DFT results

When BaCF2MnO3 [P6_3/m] (FM spin arrangement) is calculated with r2SCAN meta-GGA, the net spin moment is 0.6 μ_B/atom.